Simulation summary

r2SCAN predicts that Ti8Ta in I4/mmm, #139 has a density of states at the Fermi level of 1.47 per eV per atom.
r2SCAN gives CoPd9Zn2 in P4/mmm, #123 a density of states at the Fermi level of 0.99 per eV per atom.
r2SCAN gives Sc6C2O in Pnnm, #58 a density of states at the Fermi level of 0.53 per eV per atom.
r2SCAN+U predicts that Ce7O12 in R-3, #148 has a density of states at the Fermi level of 1.37 per eV per atom.